La2AgGa2 (C2/m, monoclinic) by r2SCAN → nearest neighbours (Ga–Ga) 2.52 Å, nearest neighbours (Ag–Ga) 2.69 Å, nearest neighbours (La–Ag) 3.20 Å, nearest neighbours (La–Ga) 3.21 Å
CaPu4O12 (C2/m) by r2SCAN+U → nearest neighbours (Pu–O) 1.83 Å, nearest neighbours (Ca–O) 2.42 Å
NiPd2 (Immm, orthorhombic) by r2SCAN → nearest neighbours (Ni–Pd) 2.63 Å
Y2PdZn5 (Cmcm, orthorhombic) by r2SCAN → nearest neighbours (Zn–Zn) 2.47 Å, nearest neighbours (Pd–Zn) 2.52 Å, nearest neighbours (Y–Zn) 2.99 Å, nearest neighbours (Y–Pd) 3.03 Å
Gd4MgRh (F-43m, cubic) by r2SCAN → nearest neighbours (Gd–Rh) 2.84 Å, nearest neighbours (Mg–Mg) 3.10 Å, nearest neighbours (Gd–Mg) 3.36 Å
K2ReBr5Cl (I4mm, tetragonal) by r2SCAN+rVV10 → nearest neighbours (Re–Cl) 2.36 Å, nearest neighbours (Re–Br) 2.50 Å, nearest neighbours (K–Br) 3.60 Å
V2FePd6 (Fmmm) by r2SCAN → nearest neighbours (V–Pd) 2.63 Å, nearest neighbours (Fe–Pd) 2.67 Å
C20H28CoNa2O26 (P-1, triclinic) by r2SCAN+U+rVV10 → nearest neighbours (H–O) 0.97 Å, nearest neighbours (H–C) 1.08 Å, nearest neighbours (C–O) 1.22 Å, nearest neighbours (C–C) 1.39 Å, nearest neighbours (Co–O) 2.04 Å, nearest neighbours (Na–O) 2.28 Å
C14H16CoN6O4S2 (P-1, triclinic) by r2SCAN+rVV10 → nearest neighbours (O–H) 0.98 Å, nearest neighbours (N–H) 1.01 Å, nearest neighbours (C–H) 1.08 Å, nearest neighbours (C–N) 1.17 Å, nearest neighbours (C–O) 1.24 Å, nearest neighbours (C–C) 1.39 Å
YMnInS3 (Pnma, orthorhombic) by r2SCAN+rVV10 → nearest neighbours (Mn–S) 2.36 Å, nearest neighbours (Y–S) 2.70 Å, nearest neighbours (In–S) 2.92 Å
Li4FeW3O12 (P2, monoclinic) by r2SCAN+U → nearest neighbours (W–O) 1.81 Å, nearest neighbours (Li–O) 1.87 Å, nearest neighbours (Fe–O) 2.05 Å
strontium zinc oxysulfide (Pca2_1, orthorhombic) by r2SCAN → nearest neighbours (Zn–O) 1.95 Å, nearest neighbours (Zn–S) 2.42 Å, nearest neighbours (Sr–O) 2.46 Å